Simulation summary

## Ag3Ge5P6 [I-43m]
r2SCAN results
electron density of states mass: 0.72 m_e
effective density of conduction states at 300 K: 1.5e+19 per cm³
distance to the next conduction band: 0.32 eV
hole mass: 0.73 m_e
hole density of states mass: 5.8 m_e
effective density of valence states at 300 K: 3.5e+20 per cm³

## BaGaAsF [P4/nmm]
r2SCAN results
elastic constant (C11): 69.4 GPa
elastic constant (C12): 56.7 GPa
elastic constant (C13): 35.5 GPa
elastic constant (C33): 49.4 GPa
elastic constant (C44): 22.0 GPa
elastic constant (C66): 22.2 GPa

## O8Pt3Zn2 [C2/m]
r2SCAN results
energy above hull: 40 meV/atom
cohesive energy: 4.20 eV/atom
density: 9.32 g/cm³
formation energy with spin-orbit coupling: -0.932 eV/atom

## LiO8PtS2 [C2/m]
HSE06 results
computed band gap: 2.57 eV

## BeBi2K4 [R-3m]
r2SCAN+rVV10 results
volume: 41.5 Å³/atom

## NaMo2O2(PO4)(P2O7) [P-1]
r2SCAN+U results
energy above hull: 6 meV/atom
density: 3.37 g/cm³

## AuSbSe2 [R-3m]
r2SCAN+rVV10 results
energy above hull: 182 meV/atom
cohesive energy: 3.02 eV/atom
density: 6.67 g/cm³
formation energy with spin-orbit coupling: 0.001 eV/atom

## Co5InLa12 [Immm]
r2SCAN results
nearest neighbours (Co–Co): 2.34 Å
nearest neighbours (La–Co): 2.66 Å
nearest neighbours (La–In): 3.53 Å